1. fcc Ni, W-vacancy complex (v$_\text{Ni}$–W$_\text{Ni}$), in the lowest form on its migration path: RPBE solute local moment -0.2 μB, total magnetization change on defect formation -5.2 μB